Computed values

Mg8Te3SSe4 in R-3m by PET-OMAD-S (machine-learned potential) → θD^el 342.9 K
orthorhombic PdNa2As2 in Cmcm, (100) facet, 6.0 Å film by PBE → ionization potential 2.50 eV